## Ag₂Au₃Sn [C2/m, monoclinic], (001)-plane biaxial strain: -1%
DFT (PBEsol) results
electronic density of states near the Fermi level (within about 0.2 eV): 0.223 states/eV per atom
strain energy per atom: 2.751 meV per atom
mean biaxial stress (tension positive): -2.533 GPa

## ordered Hf₀.₅Ti₀.₅N [P4/mmm, tetragonal], -1.6% uniaxial deformation along [110]
DFT (PBEsol) results
electronic density of states near the Fermi level (within about 0.2 eV): 0.388 states/eV per atom
mean magnitude of the group velocity on the Fermi surface: 7.692 10⁵ m/s
strain energy per atom: 5.567 meV per atom
σ (uniaxial, tension positive): -10.72 GPa

## AgInO [P4/mmm, tetragonal], with the lattice vectors of InNaO
DFT (PBEsol) results
electronic density of states near the Fermi level (within about 0.2 eV): 0.244 states/eV per atom
mean magnitude of the group velocity on the Fermi surface: 5.689 10⁵ m/s

## NbPtTe₄ [P2/m, monoclinic], with the lattice vectors of VPtTe₄
DFT-LDA results
electronic density of states near the Fermi level (within about 0.2 eV): 0.651 states/eV per atom